Simulation summary

unpassivated, adsorbate-free Si(001) surface, 2×1, reaction SiH3Cl(g) → SiH2Cl* + H* (dissociative adsorption) at the two atoms of one dimer (bare Si and bare Si), surface supercell of 2.36 nm²; transition-state theory on HSE06-D3(BJ)//r2SCAN+rVV10 (remark: r2SCAN+rVV10 missed its lab check on barriers); base-10 logarithm of the rate constant (s⁻¹) at 800 °C, with the adsorbed state as the initial state: 11.5; base-10 logarithm of the rate constant (s⁻¹) at 1000 °C, with the adsorbed state as the initial state: 11.6
H-covered Si(110) surface, apart from the reacting sites, reaction SiHCl3(g) → SiHCl2* + Cl* (dissociative adsorption; SiHCl2 goes to the Ge atom and Cl to the Si atom) at two bonded surface atoms (bare Si and bare Ge), surface supercell of 1.25 nm²; transition-state theory on HSE06-D3(BJ)//r2SCAN+rVV10 (remark: r2SCAN+rVV10 missed its lab check on barriers); base-10 logarithm of the rate constant (s⁻¹) at 800 °C, with the adsorbed state as the initial state: 10.3; base-10 logarithm of the rate constant (s⁻¹) at 1000 °C, with the adsorbed state as the initial state: 10.5
α-cristobalite SiO2(101) with 4.9 Q3 silanols (single Si-OH) per nm², reaction O-Hf(OMe)3* + H2S → O-Hf(OMe)2(SH)* + MeOH (co-reactant's ligand exchange; following O-H* + Hf(OMe)4 → O-Hf(OMe)3* + MeOH; the grafted Hf is bonded to one O and one OH of the surface), surface supercell of 1.63 nm²; transition-state theory on rev-vdW-DF2//r2SCAN+rVV10 (remark: r2SCAN+rVV10 missed its lab check on barriers; the products lie above the transition state); base-10 logarithm of the rate constant (s⁻¹) at 300 °C, with the adsorbed state as the initial state: 10.4; base-10 logarithm of the rate constant (s⁻¹) at 400 °C, with the adsorbed state as the initial state: 10.5